{"compound": "P4S10", "space_group": "P-1", "method": "r2SCAN+rVV10", "elastic modulus c24 [GPa]": -2.2, "elastic modulus c25 [GPa]": -0.3, "elastic modulus c26 [GPa]": -2.5, "elastic modulus c34 [GPa]": 1.3, "elastic modulus c35 [GPa]": -0.4, "elastic modulus c36 [GPa]": -0.2}
{"compound": "NbVO4", "space_group": "P21/c", "method": "r2SCAN+U", "modulus of rigidity [GPa]": 102, "elastic modulus [GPa]": 264, "Poisson's ratio (μ)": 0.30, "density ρ [g/cc]": 5.31, "K [GPa]": 219, "universal elastic anisotropy index": 0.23}